* ordered Ba0.25Sr0.75O (space group Pm-3m): AM05+U CBM effective mass 0.51 m0
* PbSr3S4 (space group P4/mmm): r²SCAN CBM effective mass 0.23 m0
* Zn3Hg2MgTe6 (space group Cm): mBJ CBM effective mass 0.15 m0
* Ti2ZrPb3O9 (space group Pm), uniaxially strained by +2.4% along [001]: GGA-PBEsol (remark: doubtful) CBM effective mass 1.62 m0